Computed values

- Zn2SiTe4 (I-42m): MACE-MPA-0 (machine-learned potential) lowest optical phonon at the zone centre (negative if imaginary) 54.64 cm⁻¹